First-principles data

With DFT-HSE06, we obtain for YAu<sub>2</sub>In(11-20) in P6<sub>3</sub>/mmc, No. 194 (film thickness 9.4 Å) an average DOS within approximately ±0.2 eV of the Fermi level of 0.507 states/eV per atom.